Computed values

ωB97M-V/SMD//B3LYP-D4 gives the second intermediate in the aqueous cleavage of the B-O bond of B(OH)F-OSi(OH)3 (a cluster model of borosilicate glass) by HF2⁻ with NH4⁺ (3 further explicit waters, etchant at 1 mol/L, its parts already together, associative path; at this point: adduct) a B-O Wiberg bond order (bond to the leaving group) of 0.58, an intrinsic atomic orbital charge on the central B of 1.02 e and an intrinsic atomic orbital charge on the leaving O of -0.79 e.

ωB97M-V/SMD//B3LYP-D4 predicts that the second intermediate in the aqueous cleavage of the B-O bond of B(OH)2-OSi(OH)3 (a cluster model of borosilicate glass) by HF (6 further explicit waters, etchant at 1 mol/L, associative path; at this point: adduct) has a B-O Wiberg bond order (bond to the leaving group) of 0.54, an intrinsic atomic orbital charge on the central B of 0.95 e, an intrinsic atomic orbital charge on the leaving O of -0.80 e and a B-F Wiberg bond order (new bond) of 0.72.

ωB97M-V/SMD//B3LYP-D4 predicts that the first transition state in the aqueous cleavage of the B-O bond of B(OH)2-OSi(OH)3 (a cluster model of borosilicate glass) by OH⁻ (4 further explicit waters, etchant at 1 mol/L, associative path; at this point: B-O forms and H transfer) has a B-O Wiberg bond order (bond to the leaving group) of 0.90, an intrinsic atomic orbital charge on the central B of 0.91 e, an intrinsic atomic orbital charge on the leaving O of -0.90 e and a B-O Wiberg bond order (forming bond) of 0.32.

ωB97M-V/SMD//B3LYP-D4 predicts that the third intermediate in the aqueous cleavage of the B-O bond of B(OH)2-OSi(OH)3 (a cluster model of borosilicate glass) by water (6 further explicit waters, in pure water, associative path; at this point: adduct) has a B-O Wiberg bond order (bond to the leaving group) of 0.47, an intrinsic atomic orbital charge on the central B of 0.90 e and an intrinsic atomic orbital charge on the leaving O of -0.79 e.